Calculated properties

r2SCAN+U+rVV10 predicts that the Cs3CoCl5 (110) surface [I4/mcm] (outermost layer a half layer of Cs2Cl2, subsurface Cs, from the bulk band edges) has an ionization energy of 6.27 eV.
r2SCAN+U predicts that the (101) surface of Sr2MnTeO6 [I4/m] (ending in half a plane of Mn over O, from the bulk band edges) has an ionization energy of 3.43 eV.
DFT (r2SCAN) gives the (103) surface of Sr3V2H2O5 [Immm] (ending in half a plane of O over Sr, from the bulk band edges) an ionization energy of 3.15 eV.
hybrid DFT (HSE06) gives the (100) surface of P2S7 [P21/c] (ending in S over S, from the bulk band edges) an ionization energy of 6.94 eV.
hybrid DFT (HSE06) predicts that the ordered W0.5Mo0.5S2 (0001) surface [P-3m1] (outermost layer S, subsurface W, S, S and Mo, from the bulk band edges) has an ionization energy of 5.54 eV.
hybrid DFT (HSE06) predicts that a (011)-oriented surface of silver metasilicate (Ag2SiO3) [P2_12_12_1] (outermost layer Ag, subsurface a half layer of Ag and O, from the bulk band edges) has an ionization energy of 5.27 eV.
hybrid DFT (HSE06) gives the In2GeTe (001) surface [I-42d] (outermost layer a half layer of In, subsurface GeTe, from the bulk band edges) an ionization energy of 4.66 eV.
DFT (r2SCAN) predicts that a (001)-oriented surface of calcium selenate (CaSeO4) [I4_1/a] (outermost layer 2 O, subsurface CaSe, from the bulk band edges) has an ionization energy of 8.11 eV.
r2SCAN+rVV10 gives the (011) surface of BaLaAgSe3 [Cmcm] (ending in Ag over Se, from the bulk band edges) an ionization energy of 5.61 eV.
DFT (r2SCAN) gives the (011) surface of Sr2ZnF6 [Cmce] (ending in half a plane of Sr over 3 F, half a plane of Sr, ZnF4 (out of Zn2F6) and 2 Sr, from the bulk band edges) an ionization energy of 5.39 eV.
DFT (r2SCAN) predicts that the double perovskite LiLa2IrO6 (001) surface (outermost layer La2O2, subsurface 2 O, from the bulk band edges) has an ionization energy of 3.35 eV.
hybrid DFT (HSE06) predicts that the Ba(N3)Cl (001) surface [P2_1/m] (outermost layer N, subsurface 2 N, from the bulk band edges) has an ionization energy of 6.81 eV.
hybrid DFT (HSE06) gives the 14H-carborundum (10-10) surface (outermost layer Si2C2 (out of Si5C5), subsurface Si4C4 (out of Si5C5) and Si4C4, from the bulk band edges) an ionization energy of 6.24 eV. As measured, SiC (phase not stated) has an ionisation energy of 6.46 eV (p-type; sum of electron affinity and band gap).
hybrid DFT (HSE06) gives a (001)-oriented surface of strontium diazide (Sr(N3)2) [Fddd] (outermost layer a half layer of N, subsurface Sr, from the bulk band edges) an ionization energy of 8.17 eV.
DFT (r2SCAN) predicts that the (001) surface of GaAl3N4 [Pm] (ending in GaN over AlN, from the bulk band edges) has an ionization energy of 6.33 eV.
DFT (r2SCAN) predicts that a (110)-oriented surface of strontium pyroantimonate (Sr2Sb2O7) [Imma] (outermost layer a half layer of O, subsurface O and 2 O, from the bulk band edges) has an ionization energy of 6.65 eV.
hybrid DFT (HSE06) predicts that the Ag2ScGaSe4 (101) surface [I-4] (outermost layer Se, subsurface Ga, from the bulk band edges) has an ionization energy of 6.62 eV.
hybrid DFT (HSE06) gives the Ba4P2O (101) surface [I4/mmm] (outermost layer Ba, subsurface P, from the bulk band edges) an ionization energy of 2.33 eV.
hybrid DFT (HSE06) gives the LiMnFeF6 (11-20) surface [P321] (outermost layer a half layer of F, subsurface Li, from the bulk band edges) an ionization energy of 7.80 eV.
hybrid DFT (HSE06) predicts that the ordered Sr0.75Ca0.25O (010) surface [Cmmm] (outermost layer SrCaO2, subsurface Sr2O2, from the bulk band edges) has an ionization energy of 4.87 eV.
hybrid DFT (HSE06) predicts that the Sc2IrO6 (100) surface [P4_2/mnm] (outermost layer O, subsurface 2 O, from the bulk band edges) has an ionization energy of 8.19 eV.
DFT (r2SCAN) gives the (211) surface of LaCu2O4 [I41/a] (ending in O over LaO, from the bulk band edges) an ionization energy of 4.82 eV.
DFT (r2SCAN) predicts that the ScIn(BO3)2 (10-14) surface [R-3] (outermost layer a half layer of O, subsurface a half layer of O and ScInB2O2, from the bulk band edges) has an ionization energy of 7.57 eV.
DFT (r2SCAN) predicts that the K2MoO3S (100) surface [C2/m] (outermost layer K, subsurface O, from the bulk band edges) has an ionization energy of 4.24 eV.